Computed values

According to r2SCAN meta-GGA, a calcium-on-hafnium substitution ($\mathrm{Ca_{Hf}}$) in baddeleyite-type HfO$_{2}$ (net spin 0 μB at charge 0 and 1 μB at charge -1, in a metastable form at charge -1) (remark: one charge is never the lowest (negative U); the carrier changes its orbital on the way; one vibration describes it poorly; from an extrapolated curve; such barriers missed their lab check, and real ones can be far lower) has a classical electron capture barrier at charge 0 from the configuration coordinate diagram of 0.00 eV and an activation barrier for capture of an electron at charge 0, Marcus model of 0.00 eV.
According to DD-r²SCAN, interstitial Pt in 4H-SiC in P63mc (net spin 0 μB at charge +2 and 1 μB at charge +1) (remark: from an extrapolated curve; such barriers missed their lab check, and real ones can be far lower) has a classical hole trapping barrier from configuration-coordinate potential energy curves, defect charge +1 before capture of 0.00 eV.
According to HSE06 hybrid DFT, a complex of a lithium-on-zinc substitution and a missing oxygen atom ($\mathrm{Li_{Zn}}$–$\mathrm{v_{O}}$) in InGaZnO$_{4}$ in P2/m, no. 10 (with its cations ordered, on the O site with 3 In + 1 Zn neighbours at a mean 2.12 Å, net spin 1 μB at charge 0 and 0 μB at charge -1) (remark: one charge is never the lowest (negative U); such barriers missed their lab check, and real ones can be far lower) has a classical electron capture barrier at charge 0 from the configuration coordinate diagram of 0.15 eV, an activation barrier for capture of an electron at charge 0, Marcus model of 0.15 eV, a classical hole trapping barrier from configuration-coordinate potential energy curves, defect charge -1 before capture of 0.98 eV and a Marcus hole-capture barrier, q = -1 of 1.13 eV.